First-principles data

MnSF in P3m1 by DFT-r2SCAN (remark: not the ground state) => calculated bandgap energy 0.00 eV
In₅As₂Sb₃ in Imm2, no. 44, ε_biax = -4.5% in the (001) plane, all other strains zero by HISS => calculated bandgap energy 0.83 eV; vs expt.: unstrained InAs0.4Sb0.6 (alloy, F-43m): optical gap 0.1 eV (298 K, approximate composition of gap minimum; may be raised by Moss-Burstein shift, optical absorption)
OsScNaH₆ in F4̄3m, no. 216, at 8 GPa by DFT (LDA) => calculated bandgap energy 2.87 eV
AlIn₃Sb₂As₂ in C2, no. 5, at 1 GPa by TASK => calculated bandgap energy 1.18 eV